Simulation summary

Al4 As3 Ga1 N2 (R3m, rhombohedral), under biaxial strain of +0.75% in the (0001) plane
functional: r2SCAN+SOC
volume: 17.7 Å³ per atom

ordered SrGaAlTe0.5S3.5 (Cm, monoclinic), +1.2% [100] uniaxial strain
functional: r2SCAN0
calculated band gap: 4.70 eV

Mo2Cr3Fe (R-3m), -3% uniaxial strain along [11-20]
functional: HSE
density of states within about 0.2 eV of the Fermi level: 0.710 states/eV per atom
energy relative to the unstrained cell: 8.977 meV/atom
uniaxial stress, positive in tension: -8.069 GPa

Bi1 K2 Na1 (P63/mmc, hexagonal), under biaxial strain of -3% in the (0001) plane
functional: MACE-MPA-0 (machine-learned potential)
energy relative to the unstrained cell: 8.228 meV/atom
mean in-plane stress, positive in tension: -1.079 GPa